DFT results

- H_i in a-In-Sn-O (In:Sn = 5:1), model 2 (155 atoms/cell): r2SCAN + transition-state theory (remark: a learned potential made the glass; the activation energy is too high, to judge by measurements on In-Ga-Zn oxides) E_a(D) of the defect (q = +1, 100–400 °C) 1.40 eV, log10 D_0 (cm²/s), q = +1, 100–400 °C -2.4